Computed values

Calculations on the (11-1) surface of MnFeSi2 (P21) with r²SCAN yield an E_surf of 2.01 J m⁻².
With r²SCAN, we obtain for the (110) face of VCs₃Se₄ (Pnma) (remark: perhaps lowered by a distortion) an E_surf of 0.19 J m⁻².
With r²SCAN, we obtain for the (112) face of AgPd₂Mg (I4/mmm) an E_surf of 1.22 J m⁻².
Calculations on the (110) face of ZrRbCsTe₃ (P2₁/c) with r²SCAN yield an E_surf of 0.20 J m⁻².
Calculations on the (131) surface of Cu(CO2)(BF4) (C2) with r2SCAN+U+rVV10 yield an E_surf of 0.12 J m⁻².
Calculations on the (100) face of InMg₂₃Sr₆ (Fm3̄m) with r²SCAN yield an E_surf of 0.63 J m⁻².
Calculations on the (102) face of PtTa₄P (P4/mcc) with r²SCAN yield an E_surf of 2.38 J m⁻².
Calculations on the (11-20) surface of Cu37In3Ga6Si6 (R3m) with r²SCAN yield an E_surf of 1.16 J m⁻².